First-principles data

crystal & case & method & remark & result \\
\hline
the reaction CoCl2* + SiCl3* → CoCl* + SiCl4* on Si-terminated CoSi2(111) & - & harmonic transition-state theory on r²SCAN+rVV10//rev-vdW-DF2 & the same calculation in rev-vdW-DF2 missed its lab check on barriers; further bonds break past the saddle & base-10 logarithm of the per-site forward rate constant in s⁻¹ at 200 °C and unit coverages -1.6; base-10 logarithm of the per-site forward rate constant in s⁻¹ at 300 °C and unit coverages 0.9; base-10 logarithm of the per-site forward rate constant in s⁻¹ at 400 °C and unit coverages 2.7; log₁₀(k_−1/s⁻¹), reverse step, per site with θ = 1 for each reacting adsorbate, T = 300 °C 9.1 \\
the reaction Ru(CF3C(O)CC(CF3)O)(hfac)(CO)2* → Ru(hfac)(CO)2* + CF3C(O)CC(CF3)O* on Ru(0001) & hfac: hexafluoroacetylacetonate & harmonic transition-state theory on rev-vdW-DF2 & this method missed its lab check on barriers; close to its periodic image, so may depend on the cell's size & log10(k$_{1}$/s⁻¹), forward step, T = 200 °C 3.2; log10(k$_{1}$/s⁻¹), forward step, T = 300 °C 4.9; log10(k$_{1}$/s⁻¹), forward step, T = 400 °C 6.0; log₁₀(k_−1/s⁻¹), reverse step, per site with θ = 1 for each reacting adsorbate, T = 300 °C -1.4 \\
reaction HF* + O* → OH* + F* on Mo(110) & - & harmonic transition-state theory on RPBE//rev-vdW-DF2 & - & base-10 logarithm of the per-site forward rate constant in s⁻¹ at 200 °C and unit coverages 11.2; base-10 logarithm of the per-site forward rate constant in s⁻¹ at 300 °C and unit coverages 11.3; base-10 logarithm of the per-site forward rate constant in s⁻¹ at 400 °C and unit coverages 11.3; log₁₀(k_−1/s⁻¹), reverse step, per site with θ = 1 for each reacting adsorbate, T = 300 °C 9.9 \\
the reaction acac* + N2H4* → Hacac* + NH2NH* on Ir(111) & Hacac: acetylacetone (enol), acac: acetylacetonate & harmonic transition-state theory on rev-vdW-DF2 & this method missed its lab check on barriers & base-10 logarithm of the per-site forward rate constant in s⁻¹ at 200 °C and unit coverages 11.9; base-10 logarithm of the per-site forward rate constant in s⁻¹ at 300 °C and unit coverages 12.0; base-10 logarithm of the per-site forward rate constant in s⁻¹ at 400 °C and unit coverages 12.1; log₁₀(k_−1/s⁻¹), reverse step, per site with θ = 1 for each reacting adsorbate, T = 300 °C 10.6 \\
the reaction chd* → cyclo[CH2CHCHCHCHCH]* + H* on Al-terminated Al3Ti(110) & chd: 1,3-cyclohexadiene & harmonic transition-state theory on rev-vdW-DF2 & this method missed its lab check on barriers & log10(k$_{1}$/s⁻¹), forward step, T = 200 °C 5.1; log10(k$_{1}$/s⁻¹), forward step, T = 300 °C 6.5; log10(k$_{1}$/s⁻¹), forward step, T = 400 °C 7.5; log₁₀(k_−1/s⁻¹), reverse step, per site with θ = 1 for each reacting adsorbate, T = 300 °C 6.9; log10 of the fraction of gas-phase collisions with the surface that lead to reaction at 300 °C -3.7 \\
elementary step CH$_{3}$CHNHCH$_{3}$* + * → CH$_{3}$CNHCH$_{3}$* + H* on Rh(111) & - & harmonic transition-state theory on optB88-vdW//rev-vdW-DF2 & the same calculation in rev-vdW-DF2 missed its lab check on barriers & log10(k$_{1}$/s⁻¹), forward step, T = 200 °C 7.8; log10(k$_{1}$/s⁻¹), forward step, T = 300 °C 8.6; log10(k$_{1}$/s⁻¹), forward step, T = 400 °C 9.2; log₁₀(k_−1/s⁻¹), reverse step, per site with θ = 1 for each reacting adsorbate, T = 300 °C 6.8 \\
cyclo[C(CHCH$_{3}$)CHCHCHCH]* → cyclo[C(CHCH$_{3}$)CCHCHCH]* + H* on Ni/Si-terminated NiSi(111) & - & harmonic transition-state theory on optB88-vdW//rev-vdW-DF2 & the same calculation in rev-vdW-DF2 missed its lab check on barriers; the surface itself rearranges & log10(k$_{1}$/s⁻¹), forward step, T = 200 °C -5.8; log10(k$_{1}$/s⁻¹), forward step, T = 300 °C -2.7; log10(k$_{1}$/s⁻¹), forward step, T = 400 °C -0.5; log₁₀(k_−1/s⁻¹), reverse step, per site with θ = 1 for each reacting adsorbate, T = 300 °C -5.5; log10 of the fraction of gas-phase collisions with the surface that lead to reaction at 300 °C -1.5 \\
loss of one Cl atom from adsorbed SiCl$_{2}$OH to the surface, forming SiClOH* and Cl*, on Si-terminated MoSi$_{2}$(112) in the tetragonal phase & - & harmonic transition-state theory on RPBE//rev-vdW-DF2 & the saddle has no imaginary mode on a rigid slab & log10(k$_{1}$/s⁻¹), forward step, T = 200 °C 11.5; log10(k$_{1}$/s⁻¹), forward step, T = 300 °C 11.8; log10(k$_{1}$/s⁻¹), forward step, T = 400 °C 12.0; log₁₀(k_−1/s⁻¹), reverse step, per site with θ = 1 for each reacting adsorbate, T = 300 °C 7.3 \\
the reaction SiBr2I2* → SiBr2I* + I* on Si-terminated C54-TiSi2(111) & - & harmonic transition-state theory on optB88-vdW//rev-vdW-DF2 & the same calculation in rev-vdW-DF2 missed its lab check on barriers & log10(k$_{1}$/s⁻¹), forward step, T = 200 °C 11.8; log10(k$_{1}$/s⁻¹), forward step, T = 300 °C 12.0; log10(k$_{1}$/s⁻¹), forward step, T = 400 °C 12.2; log₁₀(k_−1/s⁻¹), reverse step, per site with θ = 1 for each reacting adsorbate, T = 300 °C 1.3; log10 of the fraction of gas-phase collisions with the surface that lead to reaction at 300 °C -0.1 \\
the reaction Mo(NH)F4* → MoF4* + NH* on Mo/N-terminated β-Mo2N(001) & - & harmonic transition-state theory on optB88-vdW//rev-vdW-DF2 & the same calculation in rev-vdW-DF2 missed its lab check on barriers & log10(k$_{1}$/s⁻¹), forward step, T = 200 °C -2.4; log10(k$_{1}$/s⁻¹), forward step, T = 300 °C 0.3; log10(k$_{1}$/s⁻¹), forward step, T = 400 °C 2.2; log₁₀(k_−1/s⁻¹), reverse step, per site with θ = 1 for each reacting adsorbate, T = 300 °C -1.1 \\
cyclo[CH$_{2}$CH$_{2}$CH$_{2}$CH$_{2}$CH$_{2}$CH$_{2}$]* → cyclo[CH$_{2}$CH$_{2}$CH$_{2}$CH$_{2}$CH$_{2}$CH]* + H* on N/Ti-terminated TiN(100) & - & harmonic transition-state theory on RPBE//rev-vdW-DF2 & the reactant is unbound in this method, so this means little & log10(k$_{1}$/s⁻¹), forward step, T = 200 °C -7.7; log10(k$_{1}$/s⁻¹), forward step, T = 300 °C -4.4; log10(k$_{1}$/s⁻¹), forward step, T = 400 °C -2.1 \\